DFT results

Calculations on a neutral Sb monovacancy in CuAu-ordered In₀.₅Ga₀.₅Sb (antimony-rich environment) with r2SCAN+rVV10 yield a unrelaxed formation energy of 3.13 eV.
With r2SCAN meta-GGA, we obtain for a neutral Co monovacancy in C15 NbCo₂ (cobalt-rich environment) a unrelaxed formation energy of 2.33 eV and a change of net moment of -0.2 μB.
With r2SCAN+rVV10, we obtain for a neutral Se monovacancy in GeAsSe [Pnna] (selenium-rich environment) a unrelaxed formation energy of 2.37 eV and a change of net moment of 0.0 μB.
Calculations on a neutral O monovacancy in β-YPS (2c site (0, 0, 0.5), under O-rich conditions) with r2SCAN meta-GGA yield a unrelaxed formation energy of 6.72 eV and a change of net moment of 0.0 μB.
Calculations on a neutral Se vacancy in RhPSe [P213] (Se-rich) with r2SCAN meta-GGA yield a unrelaxed formation energy of 3.94 eV and a change of net moment of 0.0 μB.
Calculations on a neutral Ba vacancy in Ba3CaRhO6 [R-3c] (Ba-rich) with r2SCAN meta-GGA yield a unrelaxed formation energy of 7.78 eV and a change of net moment of 2 μB.
Calculations on a neutral P vacancy in chalcopyrite CdSnP2 [I-42d] (P-rich) with r2SCAN+rVV10 yield a unrelaxed formation energy of 2.38 eV and a change of net moment of 1 μB.
Calculations on a neutral Au monovacancy in intermetallic Ba₈Rh₂Au₃ [C2/m] (2a site (0, 0, 0), Au-rich conditions) with r2SCAN meta-GGA yield a unrelaxed formation energy of 1.12 eV and a change of net moment of 0.2 μB.
Calculations on a neutral S vacancy in Mn2HfS4 [P4122] (site 8d at 0.01 0.25 0.75, S-rich) with r2SCAN meta-GGA yield a unrelaxed formation energy of 4.22 eV and a change of net moment of 1.8 μB.
Calculations on a neutral Al monovacancy in gallium aluminum antimonide (Ga₂AlSb₃) [I4̄m2] (aluminum-rich environment) with r2SCAN+rVV10 yield a unrelaxed formation energy of 3.09 eV.
Calculations on a neutral S monovacancy in olivine Mn₂GeS₄ (4c site (0.09, 0.25, 0.78), under S-rich conditions) with r2SCAN meta-GGA yield a unrelaxed formation energy of 2.51 eV and a change of net moment of 0.0 μB.
With r2SCAN meta-GGA, we obtain for a neutral O monovacancy in PdP₂O₆ [Pmna] (under O-rich conditions, 8i site with fractional coordinates 0.11, 0.26, 0.83) a unrelaxed formation energy of 4.47 eV and a change of net moment of 0.0 μB.